Fe3Li2MoO8 (space group No. 36) by PBE+U -> largest spin moment on one atom 4.270 μB